Computed values

At the r²SCAN+rVV10 level, initially bare amorphous HfO2, after replacing 2.5 O per nm² by S (1.20 nm² cell) (remark: a rebuilt layer, which a real surface needn't reach; one patch of a glass that a learned potential made) shows a number of broken back bonds per cell of 4. At the HSE06 on r²SCAN geometries level, an In atom (neighbours O at 2.07, 2.07, 2.16, 2.22 and 2.35 Å; nearest metal Zn at 3.16 Å; 4.99 Å from the defect) at an O vacancy (charge +1; the missing O was bonded to 2 In and 2 Zn; nearest metals Zn at 1.8 Å, In at 2.1 Å, Zn at 2.2 Å, In at 2.9 Å and Zn at 3.0 Å) in amorphous In-Zn oxide (In:Zn = 1:3) (remark: not checked against measurements; a learned potential made the glass; it may ionize in a larger cell; this method's Ga and In couplings were 30 to 70% too small in two measured radicals; the isotropic part lacks core polarization; this form is never the stable one in HSE06) shows a ¹¹⁵In isotropic hyperfine coupling constant of 40.5 MHz, a ¹¹⁵In hyperfine coupling tensor principal component (smallest in magnitude) of 37.9 MHz, an intermediate-magnitude principal value of the ¹¹⁵In hyperfine tensor of 38.2 MHz and a strongest principal hyperfine coupling to the indium-115 nucleus of 45.4 MHz. According to ωB97M-V//r²SCAN+rVV10, Si2Cl6 adsorbed on bare α-Al2O3(0001) (coverage 0.73 per nm², reacted: split into Si2Cl5 (on Al and O) and Cl (on Al), 2 Si-Cl bonds opened and 1 Si-Cl bond formed) (remark: not checked against measurements; other products may be lower) has a reactive adsorption energy E_ads vs. gas-phase adsorbate (more negative = stronger binding) of -3.40 eV. At the r²SCAN level, the 12 non-hydroxyl O atoms (those within 4 Å of the defect) at interstitial H (charge -1; as a hydroxyl; nearest metals Zn at 2.6 Å, Zn at 2.6 Å, Ga at 2.6 Å, Ga at 2.6 Å and In at 2.9 Å) in amorphous oxide with a metal composition of In:Ga:Zn = 1:1:2 (remark: not checked against measurements; a learned potential made the glass; metals trap two of the electrons, and in HSE06 such forms are almost never as stable as charge +1; includes a lasting rearrangement of the glass; without the cell's charged background, about 0.2 eV higher per unit of positive charge) shows a mean O 1s binding energy shift in the initial-state approximation, relative to the same atoms without the defect of -0.21 eV.